First-principles data

HfNb2C3 [P-3m1, trigonal] by SevenNet-l3i5 (machine-learned potential) (remark: without LO-TO splitting) → highest-frequency Γ mode without LO–TO splitting 585 cm⁻¹
BaZnAl3 [I-4m2, tetragonal] by PET-MAD-S 1.6 (machine-learned potential) (remark: without LO-TO splitting) → highest-frequency Γ mode without LO–TO splitting 295 cm⁻¹
Rb2NaKH4 [Cmmm, orthorhombic] by PET-OMAD-S (machine-learned potential) (remark: without LO-TO splitting) → highest-frequency Γ mode without LO–TO splitting 826 cm⁻¹
KVOBr3Cl [P1, triclinic] by r2SCAN+rVV10 (remark: without LO-TO splitting) → highest-frequency Γ mode without LO–TO splitting 971 cm⁻¹